First-principles data

DFT (PBE) gives InHgO (Cmme) a density ρ of 7.715 g cm⁻³, a mean NN distance of 2.264 angstrom, a lattice parameter along the a axis of 6.450 angstrom, a unit cell dimension b of 6.815 angstrom, a c lattice constant of 6.490 angstrom and a mean distance d_avg of the 2 nearest atoms from the Hg site of 2.113 angstrom.